Simulation summary

According to hybrid DFT (HSE06), Cs2Mg2Au2SeS3 in Cm (remark: doubtful: it includes the strain energy of another functional's geometry) has an alloy formation enthalpy from the Cmme parent compounds CsMgAuS2 and CsMgAuSe2 of 1.256 meV/atom.

At the DFT (LDA) level, CsMgAuSeS in C2/m (remark: doubtful: it includes the strain energy of another functional's geometry) shows an alloy formation enthalpy from the Cmme parent compounds CsMgAuS2 and CsMgAuSe2 of 2.873 meV/atom.

According to hybrid DFT (HSE06), Cs2Mg2Au2Se3S in Cm (remark: doubtful: it includes the strain energy of another functional's geometry) has an alloy formation enthalpy from the Cmme parent compounds CsMgAuS2 and CsMgAuSe2 of 1.285 meV/atom.